Simulation summary

According to PET-OMat-S (machine-learned potential), Sn₃STe₂ [Cm, no. 8] has an E_form of -0.33 eV per atom.
At the r²SCAN level, D022 WNi₃ (pressure: 5 GPa) (remark: without LO-TO splitting) shows a highest-frequency Γ mode without LO–TO splitting of 278 cm-1.